With DFT (r2SCAN), we obtain for an In atom (bonded to 5 O; 2.45 Å from the defect) at an O vacancy holding one H (charge -1; as H on metal; the missing O was bonded to 3 In and 1 Zn; nearest metals In at 2.2 Å, In at 2.2 Å, Zn at 2.3 Å, In at 2.3 Å and In at 3.1 Å) in amorphous indium-zinc oxide (1:2 In:Zn) (remark: such values missed their lab check, which had only other elements; a learned potential made the glass; it may ionize in a larger cell; metals trap two of the electrons, and in HSE06 such forms are almost never as stable as charge +1) a quadrupole coupling C_Q of ¹¹⁵In of 203 MHz and a field-gradient asymmetry η of 0.59.